clean Rh(111) surface, surface Rh atom (bonded to 9 Rh, and to W of the adsorbate; 0.1 Å above the adsorbate-free surface's top heavy atom) beside intact adsorbed WF6, coverage 1.01 per nm²; RPBE ΔSCF on r²SCAN+rVV10 geometries (remark: its lab check passed, but had no case like this); core-level Rh 3d5/2 binding energy (from the Fermi level, calibrated to one measured line): 307.24 eV; core-level Rh 3d5/2 binding-energy shift (relative to the substrate's own line): 0.02 eV
SiGe (F-43m) with N replacing 3.7% of the Ge atoms (8.7×10²⁰ cm⁻³), ordered alloy, periodic array of neutral dopants, at the undoped r2SCAN lattice, site symmetry 3m, no spin-orbit coupling; TASK on r²SCAN geometries (remark: not checked against measurements; another form is close in energy, and other methods may prefer it; the conduction band edge is ill-defined); shift on doping of the lowest level into which the conduction band edge splits (majority spin): -0.188 eV; spectral weight of the lowest level into which the conduction band edge splits (majority spin): 45 %; shift on doping of the second-lowest level into which the conduction band edge splits (majority spin): 0.167 eV; spectral weight of the second-lowest level into which the conduction band edge splits (majority spin): 38 %; shift on doping of the third-lowest level into which the conduction band edge splits (majority spin): 0.484 eV; spectral weight of the third-lowest level into which the conduction band edge splits (majority spin): 8 %
product complex of the gas-phase reaction Hf(CH3O)(MeCp)2(CH3) + Si(NH2)4 → Hf(NHSi(NH2)3)(CH3O)(MeCp)(CH3) + MeCpH, singlet; second reactant: a molecular model of an amino group; surface modeled: silicon nitride; MeCpH: 1-methylcyclopentadiene; PBE0-D3(BJ)//ωB97X-D3(BJ) (remark: not checked against measurements); enthalpy at 298 K relative to the separated reactants: 3.8 kJ/mol
dissociation of adsorbed CH2CHCHCH2 into adsorbed CH2CHCCH2 and H on Ir(211); rev-vdW-DF2 (remark: this method missed its lab check); activation barrier from the adsorbed reactant: 0.84 eV; energy of the transition state relative to the gas-phase reactant: -2.54 eV